MnO8Zr3 (#42) by PBE+U -> formation energy -3.31 eV/atom